At the r2SCAN level, La2Ni4Sb2CN [C2/m] (-1.5% uniaxial strain along [010]) shows a density of states N(E) averaged over approximately E_F ± 0.2 eV of 0.678 states/eV per atom, a strain energy of 1.516 meV per atom and a σ_uniaxial (tensile > 0) of -1.777 GPa.
According to HSE06, MgNdNi2P2 [P-3m1] has a density of states N(E) averaged over approximately E_F ± 0.2 eV of 0.316 states/eV per atom, a DOS spin polarization near E_F of -2.85 % and a max. atomic spin moment m_s of 3.019 Bohr magnetons.
At the PBEsol level, Hf6MoSi [Pm-3] shows a density of states N(E) averaged over approximately E_F ± 0.2 eV of 1.565 states/eV per atom.
According to r2SCAN, Fe4NiPt5 [P4/mmm] (at 1.5 GPa) has a density of states N(E) averaged over approximately E_F ± 0.2 eV of 0.767 states/eV per atom, a DOS spin polarization near E_F of -62.06 % and a max. atomic spin moment m_s of 3.248 Bohr magnetons.
According to r²SCAN+rVV10, SiTa6W [Pm-3] has a density of states N(E) averaged over approximately E_F ± 0.2 eV of 0.717 states/eV per atom.
At the r2SCAN level, PPd2SnSr [I4mm] (on the lattice of SrPd2GeP) shows a density of states N(E) averaged over approximately E_F ± 0.2 eV of 0.360 states/eV per atom.
According to LAK, ordered Mg0.5Hg0.5SnTe2 [P2/m] has a density of states N(E) averaged over approximately E_F ± 0.2 eV of 0.296 states/eV per atom.
According to PBEsol, Fe5PtCoNi3 [P4mm] (-1.6% biaxial strain in the (001) plane) has a density of states N(E) averaged over approximately E_F ± 0.2 eV of 0.826 states/eV per atom, a DOS spin polarization near E_F of -38.04 %, a max. atomic spin moment m_s of 2.640 Bohr magnetons, a strain energy of 5.036 meV per atom and a mean in-plane stress σ_∥ (positive = tensile) of -4.564 GPa.
At the PBEsol level, AuNiPd4Sn2 [Pmmm] shows a density of states N(E) averaged over approximately E_F ± 0.2 eV of 0.457 states/eV per atom.
At the PBEsol level, CaCrF6 [R-3m] shows a density of states N(E) averaged over approximately E_F ± 0.2 eV of 0.808 states/eV per atom, a DOS spin polarization near E_F of 100 % and a max. atomic spin moment m_s of 1.605 Bohr magnetons.
At the WC level, iridium diboride [Pmmn] shows a density of states N(E) averaged over approximately E_F ± 0.2 eV of 0.272 states/eV per atom.
According to HSE06, GaIn3N3Sb [P3m1] (+1.5% uniaxial strain along [0001]) has a density of states N(E) averaged over approximately E_F ± 0.2 eV of 0.139 states/eV per atom.
At the r2SCAN level, NiPd2Sn4 [Cm] shows a density of states N(E) averaged over approximately E_F ± 0.2 eV of 0.358 states/eV per atom.
At the r2SCAN level, Sn4Se5 [I4/m] (+4.5% shear strain between [100] and [001]) shows a density of states N(E) averaged over approximately E_F ± 0.2 eV of 0.460 states/eV per atom, a strain energy of 2.222 meV per atom and a τ of 0.581 GPa.
According to r2SCAN, WAs2 [I4/mcm] (on the lattice of WSb2) has a density of states N(E) averaged over approximately E_F ± 0.2 eV of 0.731 states/eV per atom.
At the HSE06+D3(BJ) level, FeMgSe [P-3m1] shows a density of states N(E) averaged over approximately E_F ± 0.2 eV of 0.233 states/eV per atom, a DOS spin polarization near E_F of -30.88 % and a max. atomic spin moment m_s of 2.987 Bohr magnetons.